DFT results

Calculations on O vacancy in Ag2ZnO4 in I41/a with r²SCAN with HSE06 band edges (remark: further charges may be stable; The perfect crystal gains by a distortion that a defect or a carrier set off in another calculation, so it is probably unstable at 0 K, and these numbers are for the undistorted form) yield an E(+1/0) - E_VBM of 1.10 eV, a donor ionization energy (+1/0) of 1.08 eV, an acceptor ionization energy (0/-1) of 1.52 eV, an E_CBM - E(0/-1) of 0.66 eV, an E(-1/-2) - E_VBM of 1.88 eV and an E_CBM - E(-1/-2) of 0.30 eV.
With r2SCAN, we obtain for the V₂HfSrO₈ (101) surface in C2/m, #12 (terminated by 2 O over 2 O and V) an energy of filled surface states above the top of the valence band of 0.37 eV and a scalar surface stress ½ Tr f (positive if tensile) of 1.3 N/m.
Calculations on the C11b PdTi₂ (103) surface (terminated by PdTi2 over PdTi2) with r2SCAN yield a work function Φ of 4.18 eV.
With HSE06, we obtain for H at an interstitial site in hexagonal antiperovskite Ba₃SbN in P6₃/mmc, #194 (remark: further charges may be stable) an E(+1/-1) - E_VBM of 1.34 eV and an E_CBM - E(+1/-1) of 0.09 eV.
With DD-RSH-CAM, we obtain for a H vacancy defect in C₁₃H₂₀N₂O (prilocaine) in P1̄, #2 (Wyck. 2i, x/a = 0.09, y/b = 0.23, z/c = 0.51) an E(+1/0) - E_VBM of 1.73 eV, a donor ionization energy (+1/0) of 5.51 eV, an acceptor ionization energy (0/-1) of 5.16 eV and an E_CBM - E(0/-1) of 2.07 eV.
Calculations on CuAsO₄ in C2/m, #12 with r²SCAN+rVV10 yield a distance between the nearest arsenic and oxygen atoms of 1.82 angstrom and a distance between the nearest copper and oxygen atoms of 1.83 angstrom.
Calculations on a Bi vacancy defect in BiMg₂O₆P in Pnma, #62 with r²SCAN with HSE06 band edges yield a spectral width of the emission at T = 300 K (e⁻ capture, initial q = -2) of 0.64 eV.
Calculations on an O vacancy defect in SnTiO₄ in I4₁md, #109 (Wyckoff 8b, (x, y, z) = (0, 0.2, 0.24)) with DD-RSH-CAM (remark: further charges may be stable) yield an E(+2/0) - E_VBM of 3.41 eV and an E_CBM - E(+2/0) of 1.14 eV.